PBEsol gives spinel zinc gallate (under uniaxial strain of -1.5% in the [111] direction, other dimensions fixed) a static dielectric constant ε0 of 10.8. In experiments on unstrained ZnGa2O4 (spinel, Fd-3m), the static permittivity is 9.8 (ceramic).

r2SCAN+SOC predicts that InHf3B (Pm-3m) has a volume of 19.2 Å³/atom.

HSE06 predicts that Sr3Ra3S5O (Cm) has a calculated VBM–CBM gap of 3.29 eV.

vdW-DF3-opt1 predicts that In3Al2As2Bi3 (Imm2) has a formation energy per atom of -0.03 eV per atom.

HSE06 gives InAl2GaP2Sb2 (Pm) an electron band mass of 0.17 mₑ.

r2SCAN+SOC predicts that Ga3InP3Sb (R3m) (remark: doubtful: it includes the strain energy of another functional's geometry) has a formation energy per atom of -0.30 eV per atom.

HISS+SOC predicts that ordered HgSe0.25Te0.75 (I-42m) has a volume of 32.8 Å³/atom.

LDA gives GeBi2SeTe3 (R3m) (remark: without LO-TO splitting) an ω_max(Γ) of 177 1/cm.